| Crystal | Symmetry | Case | Method | Result |
|---|---|---|---|---|
| Bi₃Au | P4/mmm | - | DFT-PBE | mean density of states in a window of roughly ±0.2 eV centred on E_F 0.470 states/eV per atom; mean Fermi velocity ⟨v_F⟩ 10.87 10⁵ m/s |
| VMo3P4 | Pmm2 | +3% uniaxial strain along [001], other dimensions held | DFT (LDA) | mean density of states in a window of roughly ±0.2 eV centred on E_F 0.585 states/eV per atom |
| RuCo | R-3m | on the lattice of RuIr | DFT-PBEsol | mean density of states in a window of roughly ±0.2 eV centred on E_F 1.722 states/eV per atom; mean Fermi velocity ⟨v_F⟩ 3.387 10⁵ m/s; spin polarization near the Fermi level -19.94 %; largest local magnetic moment (spin contribution) 1.476 μB |
| Mo₃NbTa | R3m | +3.6% axial strain along [11̄00] at fixed cross-section | DFT-r2SCAN | mean density of states in a window of roughly ±0.2 eV centred on E_F 0.493 states/eV per atom; energy relative to the unstrained structure 22.28 meV/atom; uniaxial stress (+ tensile, − compressive) 11.80 GPa |
| ZnAu₃ | Pm3̄m | constrained to the Au₃Cd lattice | DFT-r2SCAN | mean density of states in a window of roughly ±0.2 eV centred on E_F 0.316 states/eV per atom |
| SnSiS | P4/nmm | - | DFT-PBEsol | mean density of states in a window of roughly ±0.2 eV centred on E_F 0.262 states/eV per atom |
| AgIn | P-6m2 | on the lattice of AgAl | DFT-PBEsol | mean density of states in a window of roughly ±0.2 eV centred on E_F 0.204 states/eV per atom; mean Fermi velocity ⟨v_F⟩ 12.06 10⁵ m/s |
| PtTiSi₂ | P2₁/m | biaxially strained by +1.5% in the (001) plane | DFT-PBEsol | mean density of states in a window of roughly ±0.2 eV centred on E_F 0.337 states/eV per atom; energy relative to the unstrained structure 4.779 meV/atom; average in-plane normal stress (+ tensile, − compressive) 3.346 GPa |